| formula | system | theory | remark | initial-state O 1s core-level shift (CLS) from the mean O binding energy in the defect-free film [eV] | O 1s binding energy shift in the initial-state approximation, relative to the same atom without the defect [eV] |
|---|---|---|---|---|---|
| a-InGaZnO (In:Ga:Zn = 1:3:6) | O atom (bonded to 1 In, 1 Ga and 2 Zn; 2.73 Å from the defect) at interstitial H (charge -1; as H on metal; nearest metals Zn at 1.7 Å, In at 1.8 Å, In at 2.7 Å, Zn at 3.3 Å and In at 3.4 Å) | r2SCAN meta-GGA | not checked against measurements; a learned potential made the glass; usually not the lowest form at this charge; without the cell's charged background, about 0.2 eV higher per unit of positive charge; with the core hole its sign may differ | -0.39 | -0.01 |